DFT results

Calculations on Ba2OTe in I-42d with r2SCANh yield a magnetic moment of 0.00 μB/atom.

With HSE06, we obtain for the strontium magnesium tin oxide SrMgSn2O6 in P-31m a magnetic moment of 0.00 μB/atom.

Calculations on YMgPd2 in Fm-3m with r2SCAN yield a magnetic moment of 0.00 μB/atom.

Calculations on SnAgBSe4 in Pc with r2SCAN+rVV10 yield a magnetic moment of 0.00 μB/atom.

With r2SCAN+rVV10, we obtain for Y2POF in P-3m1 a magnetic moment of 0.00 μB/atom.

Calculations on LaRh5Pd2Ga9 in I4mm with r2SCAN yield a magnetic moment of 0.00 μB/atom.

Calculations on the lead platinum oxide PbPtO2 in Imma with r2SCAN yield a magnetic moment of 0.00 μB/atom.

Calculations on CsCl-type ZnRh with r2SCAN yield a magnetic moment of 0.00 μB/atom.

With r2SCAN, we obtain for SnSr2GeO6 in I4/m a magnetic moment of 0.00 μB/atom.

With r2SCAN, we obtain for the cobalt rhodium nitride Co3RhN in Pm-3m a magnetic moment of 1.32 μB/atom.

Calculations on the titanium tantalum nitride Ti2TaN3 in Immm with r2SCAN yield a magnetic moment of 0.00 μB/atom.

With r2SCAN, we obtain for CsNb3O12SeTe in P63 a magnetic moment of 0.00 μB/atom.

With r2SCAN+rVV10, we obtain for WOSBr6 in C2 a magnetic moment of 0.00 μB/atom.

With r2SCAN+rVV10, we obtain for Pb3AgSbTe5 in R3m a magnetic moment of 0.00 μB/atom.

Calculations on cubic nickel diphosphide with r2SCAN+rVV10 yield a magnetic moment of 0.00 μB/atom.

With r2SCAN, we obtain for Zr2RuRh intermetallic in Fm-3m a magnetic moment of 0.00 μB/atom.

With r2SCAN, we obtain for ZnBaAsH in P3m1 a magnetic moment of 0.00 μB/atom.

Calculations on the barium gold oxide BaAu2O4 in I41/a with r2SCAN yield a magnetic moment of 0.00 μB/atom.

With r2SCAN+rVV10, we obtain for NH4BF4 in F-43m a magnetic moment of 0.00 μB/atom.

Calculations on the rubidium hafnium bismuth sulfide Rb4HfBi2S in Pm with r2SCAN+rVV10 yield a magnetic moment of 0.00 μB/atom.

Calculations on Y3PaC2H4 in P-3m1 with r2SCAN yield a magnetic moment of 0.00 μB/atom.

Calculations on Sc2CI2 in P-3m1 with r2SCAN+rVV10 yield a magnetic moment of 0.00 μB/atom.

With r2SCAN, we obtain for FrB3O5 in P41 a magnetic moment of 0.00 μB/atom.

Calculations on NH4In2I3 in Cmm2 with rev-vdW-DF2 yield a magnetic moment of 0.00 μB/atom.